Formula; Functional; Energy change from the start [eV]
Si: the Si(001) surface with 2 Br and 1 H added, and 2 Si removed, structure c214f3; r²SCAN; -3.30
HfO2: monoclinic HfO2 with 1 Si and 2 H added, and 1 Hf and 1 O removed, in charge state −2, structure 526209; PBEsol; -1.22